compound & space group & case & functional & mean outward shift of the defect site's first shell of neighbours [Å] & largest shift of a host atom [Å] \\
\hline
monoclinic Ge$_3$Si$_5$ & C2/c & neutral vacant Ge site (next to 1 Ge and 3 Si), 32-atom simulation cell & DFT-PBE & -0.152 & 0.229 \\